Computed values

When TiVSi4 (space group Amm2) (-1.2% biaxial strain in the (010) plane) is calculated with DFT (r2SCAN) (remark: doubtful: the k-mesh, or the interpolation on it, may be too coarse), the DOS near EF (about ±0.2 eV) is 0.444 states/eV per atom.

When Pb6S3SeTe2 (space group C2/m) is calculated with DFT-PBE, the average volume per atom is 30.2 Å³ per atom.